DFT results

baddeleyite-type hafnia, point defect Te_O, charge -1, spin 1/2, on the O site with 3 Hf at a mean 2.08 Å, about C1 symmetry, nucleus: Hf with 7 O at 2.04 to 2.28 Å, 3.03 Å from the atom with the most spin / DD-PBE0 on HSE06 geometries (remark: hardly checked against measurements for such a metal; the orbital term is left out, and may be large; the isotropic part lacks core polarization) / isotropic ¹⁷⁷Hf hyperfine coupling a -20.3 MHz / axial ¹⁷⁷Hf hyperfine coupling b (A∥ = a + 2b) 6.10 MHz